DFT results

hydroxylated wurtzite ZnO(0001) (5.6 bridging OH/nm²), surface Zn atom (bonded to 3 O, and to O of the adsorbate; 1.4 Å below the adsorbate-free surface's top heavy atom) beside the adsorbed product of the step OH* + CF3COOH → O2CCF3* + H2O, at a coverage of 0.92/nm² by r²SCAN ΔSCF on r²SCAN+rVV10 geometries (remark: its lab check passed, but had no case like this; the slab has an unscreened polarization field; the product may have lower forms) -> final-state contribution to the Zn 2p3/2 core-level shift relative to the substrate peak 0.16 eV